First-principles data

formula & symmetry & system & theory & remark & energy difference E − EFM (reference initialized as FM) [meV per V atom] \\
\hline
VSSe & Cm & spins alternating (010) planes & MS0 & doubtful: it includes the strain energy of another functional's geometry & 105.8 \\
VBr3 (vanadium tribromide) & C2/m & nonmagnetic calculation & HSE06+D3(BJ) & - & 1574 \\
NbVS2Se2 & P-3m1 & antiferromagnetic order between adjacent (0001) planes & DFT (PBEsol) & doubtful: it includes the strain energy of another functional's geometry & -5.91 \\
NbV2Se4Te2 & P3m1 & nonmagnetic calculation & r2SCAN+D3(BJ) & doubtful: it includes the strain energy of another functional's geometry & 225.7 \\
ZrNb2VN4 & P2/m & nonmagnetic calculation & TM & doubtful: it includes the strain energy of another functional's geometry & 134.1 \\
SrVF6 & R-3m & antiferromagnetic order between adjacent (10-10) planes & r2SCAN meta-GGA & doubtful: it includes the strain energy of another functional's geometry & -13.19 \\
VIn3O6 & R3 & antiferromagnetic order between adjacent (0001) planes & mBEEF & doubtful: it includes the strain energy of another functional's geometry & -10.01 \\
ZrVSi2O7 & C2 & nonmagnetic calculation & mBEEF & doubtful: it includes the strain energy of another functional's geometry & 2325 \\
V3Nb3Ge2Si & P-62m & antiferromagnetic order between adjacent (0001) planes & OFR2 & doubtful: it includes the strain energy of another functional's geometry & 83.16 \\
WV2O6 & C2 & nonmagnetic calculation & DFT-LDA & doubtful: it includes the strain energy of another functional's geometry & -92.94 \\
H2VO3 & C2/c & spins alternating (001) planes & DFT-LDA & doubtful: it includes the strain energy of another functional's geometry & -26.19 \\
HgVS2 & Pmc21 & nonmagnetic calculation & optB86b-vdW & doubtful: it includes the strain energy of another functional's geometry & -6.97 \\
WV2Se4Te2 & P3m1 & no spin & DFT-LDA & doubtful: it includes the strain energy of another functional's geometry & 5.29 \\
YVOSe2 & C2/m & spins alternating (001) planes & r2SCAN meta-GGA & doubtful: it includes the strain energy of another functional's geometry & 83.96 \\
1T-vanadium(IV) telluride & - & nonmagnetic calculation & MS-PBEl & doubtful: it includes the strain energy of another functional's geometry & 174.6 \\
VPt3Se4Te4 & P3m1 & no spin & vdW-DF2 & doubtful: it includes the strain energy of another functional's geometry & 300.4 \\
HfV2SnS8 & P2/m & no spin & rev-vdW-DF2 & doubtful: it includes the strain energy of another functional's geometry & 49.48 \\
PbVS3 & Cmc21 & antiferromagnetic order between adjacent (001) planes & r2SCAN meta-GGA & doubtful: it includes the strain energy of another functional's geometry & 34.30 \\
In2VF6 & C2/m & antiferromagnetic order between adjacent (001) planes & r2SCAN meta-GGA & doubtful: it includes the strain energy of another functional's geometry & -32.67 \\
PbVO3 & P21/m & no spin & optB88-vdW & doubtful: it includes the strain energy of another functional's geometry & 227.2 \\
VHfS4 & I-4 & antiferromagnetic order between adjacent (001) planes & MS-B86bl & doubtful: it includes the strain energy of another functional's geometry & 28.29 \\
MgVN2 & R-3m & antiferromagnetic order between adjacent (11-20) planes & HISS & doubtful: it includes the strain energy of another functional's geometry & 68.01 \\
pyrochlore Lu2V2O7 & Fd-3m & nonmagnetic calculation & vdW-DF & doubtful: it includes the strain energy of another functional's geometry & 242.7 \\
ZnV2O4 & R3m & antiferromagnetic order between adjacent (11-20) planes & r2SCAN meta-GGA & doubtful: it includes the strain energy of another functional's geometry & 361.3 \\